Computed values

r²SCAN predicts that Zr2MnZn in P4/mmm has a unit cell dimension a of 4.554 Å, a c-axis lattice parameter of 3.307 Å, a theoretical density of 7.332 g/cm^3, an average nearest-neighbour interatomic distance of 2.814 Å, a minimum first-shell coordination distance d_min of Zr of 2.814 Å and a longest Zr–neighbour distance in the first coordination sphere of 2.814 Å.
GGA-PBEsol gives orthorhombic TiNiPb in Cmcm a calculated bandgap energy of 0.00 eV.
BLYP predicts that MnCo2Sn in Fm-3m (+1.5% biaxial strain in the (111) plane) has a calculated bandgap energy of 0.00 eV.
GGA-PBEsol predicts that hexagonal Sr₂AuZn₂Sb₃ in P6₃/mmc (P = 0.5 GPa) has a G_VRH of 18.86 GPa, a Young's modulus E in the Hill approximation of 50.59 GPa, an elastic constant C11 of 106.4 GPa, an elastic constant C12 of 50.63 GPa, an elastic constant C13 of 29.56 GPa and an elastic constant C33 of 66.74 GPa.
TM gives rhombohedral CuInSi₂O₆ in R3 an electron band mass of 0.35 m_e.
HSE gives orthorhombic PbSnCdTe₃ in Imm2 an average DOS within approximately ±0.2 eV of the Fermi level of 0.056 states/eV per atom.
GGA-PBEsol predicts that monoclinic K₆Fe₂O₅ in Cm (+0.8% [001] uniaxial strain) (remark: doubtful) has a hole effective mass (harmonic mean over directions) of 6.763 m_e.
r²SCAN gives rhombohedral BiVCl₆ in R3̄ a formation energy of -1.32 eV/atom.